{"compound": "wurtzite GaN", "space_group": "P63mc", "system": "Be on Ga's site next to F on N's site, charge +1, Cs symmetry, atom: the defect's Be, with 3 N as neighbours", "method": "DFT-r2SCAN", "single-atom spring constant k_max along the stiffest direction with all other atoms clamped [eV/Å²]": 15.3, "middle eigenvalue of the on-site force-constant matrix with all other atoms held fixed [eV/Å²]": 14.4, "minimum principal value of the onsite force-constant tensor Φii (all other atoms clamped) [eV/Å²]": 8.51}
{"compound": "cubic diamond (carbon)", "system": "B–Ge defect pair (B_{C}–Ge_{C}), charge 0, C3v symmetry, atom: the defect's B, with 3 C and 1 Ge as neighbours", "method": "DFT-r2SCAN", "single-atom spring constant k_max along the stiffest direction with all other atoms clamped [eV/Å²]": 42.8, "middle eigenvalue of the on-site force-constant matrix with all other atoms held fixed [eV/Å²]": 42.2, "minimum principal value of the onsite force-constant tensor Φii (all other atoms clamped) [eV/Å²]": 39.9}
{"compound": "germanium-I", "system": "Al–F defect pair (Al_{Ge}–Fᵢ), at the measured lattice, charge -2, C3v symmetry, atom: the defect's F, with 1 Al and 9 Ge as neighbours", "method": "DFT-r2SCAN", "single-atom spring constant k_max along the stiffest direction with all other atoms clamped [eV/Å²]": 11.9, "middle eigenvalue of the on-site force-constant matrix with all other atoms held fixed [eV/Å²]": 3.89, "minimum principal value of the onsite force-constant tensor Φii (all other atoms clamped) [eV/Å²]": 3.86}
{"compound": "wurtzite zinc oxide", "system": "S–vacancy defect pair (S_{O}–V_{Zn}), charge -2, Cs symmetry, atom: the defect's S, with 3 Zn as neighbours", "method": "DFT-r2SCAN", "single-atom spring constant k_max along the stiffest direction with all other atoms clamped [eV/Å²]": 12.6, "middle eigenvalue of the on-site force-constant matrix with all other atoms held fixed [eV/Å²]": 11.9, "minimum principal value of the onsite force-constant tensor Φii (all other atoms clamped) [eV/Å²]": 8.11}
{"compound": "α-alumina", "space_group": "R-3c", "system": "Mg at the Al position (Mg_{Al}), charge -1, C3 symmetry, atom: the defect's Mg, with 6 O as neighbours", "method": "DFT-r2SCAN", "single-atom spring constant k_max along the stiffest direction with all other atoms clamped [eV/Å²]": 18.0, "middle eigenvalue of the on-site force-constant matrix with all other atoms held fixed [eV/Å²]": 17.9, "minimum principal value of the onsite force-constant tensor Φii (all other atoms clamped) [eV/Å²]": 14.3}
{"compound": "hexagonal lanthanum oxide", "system": "H–O defect pair (Hᵢ–Oᵢ), charge -1, at a 6-fold site of O, C2h symmetry, atom: the defect's H, with 2 O and 6 La as neighbours", "method": "DFT-r2SCAN", "remark": "the structure may be metastable in r2SCAN", "single-atom spring constant k_max along the stiffest direction with all other atoms clamped [eV/Å²]": 5.93, "middle eigenvalue of the on-site force-constant matrix with all other atoms held fixed [eV/Å²]": 5.64, "minimum principal value of the onsite force-constant tensor Φii (all other atoms clamped) [eV/Å²]": 4.11, "harmonic zero-point energy difference (H minus D) [meV]": 63}
{"compound": "alpha-quartz SiO2", "space_group": "P3221", "system": "Al on Si's site next to S on O's site, charge +3, C1 symmetry, atom: the defect's S, with 2 O as neighbours", "method": "DFT-r2SCAN", "remark": "the structure may be metastable in r2SCAN", "single-atom spring constant k_max along the stiffest direction with all other atoms clamped [eV/Å²]": 38.2, "middle eigenvalue of the on-site force-constant matrix with all other atoms held fixed [eV/Å²]": 16.3, "minimum principal value of the onsite force-constant tensor Φii (all other atoms clamped) [eV/Å²]": 9.32}
{"compound": "cubic scandium oxide", "system": "N at the O position (N_{O}), charge -1, C1 symmetry, atom: the defect's N, with 4 Sc as neighbours", "method": "DFT-r2SCAN", "single-atom spring constant k_max along the stiffest direction with all other atoms clamped [eV/Å²]": 22.4, "middle eigenvalue of the on-site force-constant matrix with all other atoms held fixed [eV/Å²]": 14.1, "minimum principal value of the onsite force-constant tensor Φii (all other atoms clamped) [eV/Å²]": 13.3}
{"compound": "ZnTe", "space_group": "F-43m", "system": "Al on Zn's site next to P on Te's site, charge 0, C3v symmetry, atom: the defect's Al, with 1 P and 3 Te as neighbours", "method": "DFT-r2SCAN", "remark": "the defect has a further local mode, which wasn't calculated; further local modes may be missing", "single-atom spring constant k_max along the stiffest direction with all other atoms clamped [eV/Å²]": 10.8, "middle eigenvalue of the on-site force-constant matrix with all other atoms held fixed [eV/Å²]": 6.86, "minimum principal value of the onsite force-constant tensor Φii (all other atoms clamped) [eV/Å²]": 6.85}
{"compound": "HZO (HfZrO₄)", "space_group": "Pc", "system": "Si–vacancy defect pair (Si_{Hf}–V_{O}), polar orthorhombic phase, Hf and Zr in alternate (001) planes, charge +2, at a 3-fold site of O, C1 symmetry, atom: the defect's Si, with 4 O as neighbours", "method": "DFT-r2SCAN", "single-atom spring constant k_max along the stiffest direction with all other atoms clamped [eV/Å²]": 36.9, "middle eigenvalue of the on-site force-constant matrix with all other atoms held fixed [eV/Å²]": 34.9, "minimum principal value of the onsite force-constant tensor Φii (all other atoms clamped) [eV/Å²]": 29.2}
{"compound": "wurtzite aluminum nitride", "system": "B–Ge defect pair (B_{Al}–Ge_{Al}), charge +1, Cs symmetry, atom: the defect's B, with 4 N as neighbours", "method": "DFT-r2SCAN", "single-atom spring constant k_max along the stiffest direction with all other atoms clamped [eV/Å²]": 18.0, "middle eigenvalue of the on-site force-constant matrix with all other atoms held fixed [eV/Å²]": 16.7, "minimum principal value of the onsite force-constant tensor Φii (all other atoms clamped) [eV/Å²]": 11.9}
{"compound": "ZB gallium arsenide", "system": "B–Te defect pair (B_{Ga}–Te_{As}), charge +1, C3v symmetry, atom: the defect's B, with 3 As and 1 Te as neighbours", "method": "DFT-r2SCAN", "single-atom spring constant k_max along the stiffest direction with all other atoms clamped [eV/Å²]": 10.3, "middle eigenvalue of the on-site force-constant matrix with all other atoms held fixed [eV/Å²]": 10.3, "minimum principal value of the onsite force-constant tensor Φii (all other atoms clamped) [eV/Å²]": 6.87}
{"compound": "cubic Y2O3", "space_group": "Ia-3", "system": "Hf on Y's site next to N on O's site, charge -1, C1 symmetry, atom: the defect's N, with 1 Hf, 3 Y and 1 O as neighbours", "method": "DFT-r2SCAN", "single-atom spring constant k_max along the stiffest direction with all other atoms clamped [eV/Å²]": 23.0, "middle eigenvalue of the on-site force-constant matrix with all other atoms held fixed [eV/Å²]": 10.3, "minimum principal value of the onsite force-constant tensor Φii (all other atoms clamped) [eV/Å²]": 9.95}
{"compound": "o-hafnium oxide", "space_group": "Pca2₁", "system": "N–Sr defect pair (N_{O}–Sr_{Hf}), charge +2, at a 3-fold site of O, C1 symmetry, atom: the defect's N, with 2 O, 3 Hf and 1 Sr as neighbours", "method": "DFT-r2SCAN", "single-atom spring constant k_max along the stiffest direction with all other atoms clamped [eV/Å²]": 40.9, "middle eigenvalue of the on-site force-constant matrix with all other atoms held fixed [eV/Å²]": 27.5, "minimum principal value of the onsite force-constant tensor Φii (all other atoms clamped) [eV/Å²]": 7.02}
{"compound": "2H-molybdenum disulfide", "system": "C–W defect pair (C_{S}–W_{Mo}), 2H polytype, at the measured lattice, charge -1, Cs symmetry, atom: the defect's C, with 1 W and 2 Mo as neighbours", "method": "DFT-r2SCAN", "single-atom spring constant k_max along the stiffest direction with all other atoms clamped [eV/Å²]": 16.4, "middle eigenvalue of the on-site force-constant matrix with all other atoms held fixed [eV/Å²]": 14.4, "minimum principal value of the onsite force-constant tensor Φii (all other atoms clamped) [eV/Å²]": 14.1}
{"compound": "monoclinic ZrO2", "space_group": "P21/c", "system": "Cl on O's site next to Si on Zr's site, charge +1, at a 3-fold site of O, C1 symmetry, atom: the defect's Si, with 5 O and 1 Cl as neighbours", "method": "DFT-r2SCAN", "single-atom spring constant k_max along the stiffest direction with all other atoms clamped [eV/Å²]": 28.7, "middle eigenvalue of the on-site force-constant matrix with all other atoms held fixed [eV/Å²]": 22.1, "minimum principal value of the onsite force-constant tensor Φii (all other atoms clamped) [eV/Å²]": 20.5}
{"compound": "3C-gallium phosphide", "system": "N–H defect pair (N_{P}–Hᵢ), charge -1, C2v symmetry, atom: the defect's H, with 2 Ga as neighbours", "method": "DFT-r2SCAN", "remark": "the cell may be too small", "single-atom spring constant k_max along the stiffest direction with all other atoms clamped [eV/Å²]": 6.50, "middle eigenvalue of the on-site force-constant matrix with all other atoms held fixed [eV/Å²]": 4.98, "minimum principal value of the onsite force-constant tensor Φii (all other atoms clamped) [eV/Å²]": 2.23, "harmonic zero-point energy difference (H minus D) [meV]": 59}
{"compound": "hafnon (hafnium silicate)", "system": "Si–vacancy defect pair (Si_{Hf}–V_{Hf}), charge -4, C2 symmetry, atom: the defect's Si, with 4 O as neighbours", "method": "DFT-r2SCAN", "single-atom spring constant k_max along the stiffest direction with all other atoms clamped [eV/Å²]": 59.8, "middle eigenvalue of the on-site force-constant matrix with all other atoms held fixed [eV/Å²]": 43.7, "minimum principal value of the onsite force-constant tensor Φii (all other atoms clamped) [eV/Å²]": 31.7}
{"compound": "2H-tungsten diselenide", "system": "Cl–O defect pair (Cl_{Se}–O_{Se}), 2H polytype, at the measured lattice, charge +1, C3v symmetry, atom: the defect's O, with 3 W as neighbours", "method": "DFT-r2SCAN", "single-atom spring constant k_max along the stiffest direction with all other atoms clamped [eV/Å²]": 14.7, "middle eigenvalue of the on-site force-constant matrix with all other atoms held fixed [eV/Å²]": 14.5, "minimum principal value of the onsite force-constant tensor Φii (all other atoms clamped) [eV/Å²]": 14.4}
{"compound": "4H-SiC", "space_group": "P63mc", "system": "As on Si's site next to P on Si's site, 4H polytype, charge 0, Cs symmetry, atom: the defect's P, with 4 C as neighbours", "method": "DFT-r2SCAN", "remark": "the structure may be metastable in r2SCAN", "single-atom spring constant k_max along the stiffest direction with all other atoms clamped [eV/Å²]": 41.6, "middle eigenvalue of the on-site force-constant matrix with all other atoms held fixed [eV/Å²]": 30.7, "minimum principal value of the onsite force-constant tensor Φii (all other atoms clamped) [eV/Å²]": 20.3}